DFT results

SnCdS2 (P-3m1)
functional: DFT-PBEsol
single-crystal elastic constant C44: 27.46 GPa
ν_VRH: 0.332
aggregate compressional wave velocity VP: 4.370 km/s
polycrystalline shear wave velocity: 2.191 km/s
elastic Debye temperature θD: 260.6 K